formula & space group & theory & formation enthalpy [eV per atom] \\
\hline
AsGaSe2Te & R3m & r2SCAN+D3(BJ)-ATM & -0.28 \\
ScIn2GaO6 & R3 & MACE-MPA-0 (machine-learned potential) & -2.24 \\
SnGeO3 & R32 & DFT (PBE) & -1.14 \\
ZrTaAlC & P-6m2 & MACE-MPA-0 (machine-learned potential) & -0.62 \\